Calculated properties

| formula | space group | system | functional | remark | result |
|---|---|---|---|---|---|
| La4PdO7 | C2/m | -4.5% uniaxial strain along [100] | DFT (PBEsol) | - | strain-induced change in total energy 17.43 meV/atom; uniaxial normal stress (compression negative) -8.094 GPa |
| AgCuZn4 | C2/m | -3% biaxial strain in the (100) plane | r2SCAN meta-GGA | doubtful | strain-induced change in total energy 8.784 meV/atom |
| Ba4Hf3O10 | I4/mmm | -3% uniaxial strain along [001] | HSE06 hybrid DFT | doubtful: two programs disagree under PBEsol | strain-induced change in total energy 10.93 meV/atom |
| Fe2Ni | Immm | -1% biaxial strain in the (010) plane | MEAM (force field) | doubtful: it relaxed to a cell whose proportions differ from the given one's by over 8% | strain-induced change in total energy 1.908 meV/atom; mean in-plane stress (negative in compression) -2.697 GPa |
| Co6AlGa | P4/mmm | +1.5% biaxial strain in the (110) plane | DFT (PBEsol) | doubtful | strain-induced change in total energy 3.995 meV/atom |
| C54 RuAl2 | - | +1.2% uniaxial strain along [010] | r2SCAN meta-GGA | - | strain-induced change in total energy 1.909 meV/atom; uniaxial normal stress (compression negative) 3.643 GPa |
| CaPdBN | P4/nmm | +2% biaxial strain in the (110) plane | rMS-RPBEl | doubtful | strain-induced change in total energy 8.986 meV/atom |
| Pb3Sn3S4Se2 | P3m1 | -2% uniaxial strain along [11-20] | r2SCAN meta-GGA | doubtful: the cells may differ in a second way, such as a distortion that only some of them made, so their differences needn't come from the stated change | strain-induced change in total energy 0.431 meV/atom |
| tantalum monophosphide | I41md | -1.5% biaxial strain in the (100) plane | MACE-MPA-0 (machine-learned potential) | - | strain-induced change in total energy 8.819 meV/atom; mean in-plane stress (negative in compression) -6.209 GPa |
| IrRu5 | Cmmm | -3% biaxial strain in the (001) plane | PET-OMAD-S (machine-learned potential) | - | strain-induced change in total energy 51.19 meV/atom; mean in-plane stress (negative in compression) -21.31 GPa |
| Hf3GeN | Cmcm | -1.6% biaxial strain in the (100) plane | PET-MAD-S 1.6 (machine-learned potential) | - | strain-induced change in total energy 8.691 meV/atom; mean in-plane stress (negative in compression) -5.554 GPa |
| Cu2CdGeSe2Te2 | C2 | -2.4% biaxial strain in the (010) plane, other dimensions held | GAM | - | strain-induced change in total energy 9.897 meV/atom; mean in-plane stress (negative in compression) -2.248 GPa |
| Mn3Sn | Fm-3m | -4.5% uniaxial strain along [001] | OFR2 | not the ground state; doubtful | strain-induced change in total energy 1.162 meV/atom; uniaxial normal stress (compression negative) -1.047 GPa |
| niggliite (PtSn) | - | +2.25% biaxial strain in the (11-20) plane | PET-OMat-S (machine-learned potential) | - | strain-induced change in total energy 10.02 meV/atom; mean in-plane stress (negative in compression) 3.256 GPa |
| magnesium fluorotitanate | P-31c | +3% uniaxial strain along [0001] | r2SCAN meta-GGA | - | strain-induced change in total energy 3.094 meV/atom; uniaxial normal stress (compression negative) 3.118 GPa |
| TlGaSSe | P3m1 | +1.5% uniaxial strain along [1-100] | rev-vdW-DF2 | - | strain-induced change in total energy 0.861 meV/atom; uniaxial normal stress (compression negative) 0.773 GPa |
| CdZnGeSe4 | I-4 | -4.5% biaxial strain in the (001) plane | DFT (PBEsol) | - | strain-induced change in total energy 28.18 meV/atom; mean in-plane stress (negative in compression) -4.194 GPa |
| BaSiP2O8 | C2/m | -1.6% biaxial strain in the (001) plane | MACE-MPA-0 (machine-learned potential) | - | strain-induced change in total energy 5.385 meV/atom; mean in-plane stress (negative in compression) -4.231 GPa |
| Fe5Pt4Ni | P4/mmm | -1.5% uniaxial strain along [001] | DFT (PBEsol) | doubtful | strain-induced change in total energy 2.169 meV/atom |
| MgTiCdGa | Pmmm | -1.5% biaxial strain in the (010) plane | MACE-MPA-0 (machine-learned potential) | - | strain-induced change in total energy 3.609 meV/atom; mean in-plane stress (negative in compression) -2.239 GPa |
| In7GaAs4Bi4 | Pm | +1% uniaxial strain along [010] | r2SCAN meta-GGA | - | strain-induced change in total energy 0.559 meV/atom; uniaxial normal stress (compression negative) 0.573 GPa |
| Y3PdNiCuSi3 | P-6 | +1.2% biaxial strain in the (0001) plane | CHGNet 0.3.0 (machine-learned potential) | - | strain-induced change in total energy 1.130 meV/atom; mean in-plane stress (negative in compression) 0.686 GPa |
| α-Ga4GeO8 | C2/m | -3% uniaxial strain along [010] | DFT (PBEsol) | - | strain-induced change in total energy 9.502 meV/atom; uniaxial normal stress (compression negative) -9.266 GPa |
| ε-tungsten hemicarbide | - | +1% biaxial strain in the (11-20) plane | MACE-MPA-0 (machine-learned potential) | - | strain-induced change in total energy 4.075 meV/atom; mean in-plane stress (negative in compression) 5.050 GPa |
| C40 CrSi2 | P6222 | +1% uniaxial strain along [0001], other dimensions held | DFT (PBEsol) | - | strain-induced change in total energy 1.479 meV/atom; uniaxial normal stress (compression negative) 4.188 GPa |
| NaYCo4O8 | F-43m | -3% biaxial strain in the (001) plane, other dimensions held | DFT (PBEsol) | - | strain-induced change in total energy 24.33 meV/atom; mean in-plane stress (negative in compression) -12.86 GPa |
| Ni5Cu2Au2 | Immm | -2% biaxial strain in the (001) plane | EAM (force field) | - | strain-induced change in total energy 6.721 meV/atom; mean in-plane stress (negative in compression) -4.432 GPa |
| BiTiF6 | R-3 | +1.5% uniaxial strain along [0001] | PET-OMat-S (machine-learned potential) | doubtful: it relaxed to a cell whose proportions differ from the given one's by over 8% | strain-induced change in total energy 0.311 meV/atom; uniaxial normal stress (compression negative) 0.353 GPa |
| CaTiPb2O6 | P4mm | +1.5% biaxial strain in the (001) plane | r2SCAN meta-GGA | - | strain-induced change in total energy 1.986 meV/atom; mean in-plane stress (negative in compression) 1.398 GPa |
| stannite Ag2ZnSiSe4 | I-42m | -1.5% biaxial strain in the (001) plane | DFT (PBEsol) | - | strain-induced change in total energy 2.069 meV/atom; mean in-plane stress (negative in compression) -0.884 GPa |
| rutile MgF2 | P42/mnm | -3% biaxial strain in the (001) plane, other dimensions held | DFT (PBEsol) | - | strain-induced change in total energy 17.00 meV/atom; mean in-plane stress (negative in compression) -8.053 GPa |
| GaAlS3 | Cmc21 | -1.5% biaxial strain in the (010) plane | PET-OMAD-S+D3(BJ) (machine-learned potential) | - | strain-induced change in total energy 4.974 meV/atom; mean in-plane stress (negative in compression) -2.961 GPa |